formula, space group, system, functional, remark, result, experiment
Ni2PtAl5, "I4/mmm, No. 139", -, DFT-r2SCAN, -, volume 13 Å³ per atom, -
AlCrLa2O6, "P4/mmm, No. 123", -, r2SCAN+rVV10, not the ground state, volume 11 Å³ per atom, -
FeRb2F5, "P4/mmm, No. 123", "+3% [001] uniaxial strain, lateral dimensions fixed", LDA+U, -, largest spin moment on one atom 4.292 μB, "unstrained FeRb2F5 (Pnma): ordered moment = 3.5 μB (for Fe, extrapolated to 0 K)"
Pd2SrAsP3, "Imm2, No. 44", (010)-plane biaxial strain: +1.6%, DFT-PBEsol, -, "density of states within about 0.2 eV of the Fermi level 0.236 states/eV per atom; energy relative to the unstrained cell 5.315 meV/atom; mean in-plane stress, positive in tension 2.502 GPa", -
Nb2Hf3O10, "R-3m, No. 166", -, PET-OMat-S (machine-learned potential), -, elastic constant C44 171.9 GPa; Poisson's ratio (Hill average) 0.281; longitudinal speed of sound in a polycrystal 6.764 km/s; transverse speed of sound in a polycrystal 3.734 km/s; elastic Debye temperature 560.4 K, -
KInBr3, R3, -, DFT-r2SCAN, -, energy of formation -1.5 eV per atom, -
HfAgBaNaS4, "P-42_1m, No. 113", -, optB88-vdW, doubtful: it includes the strain energy of another functional's geometry, energy relative to the I-4 order 5.030 meV/atom, -
Sn2TiTe6, "R-3, No. 148", "R-3-type order, 67% pairs of dissimilar atoms", r2SCAN+D3(BJ), -, volume 30 Å³ per atom, -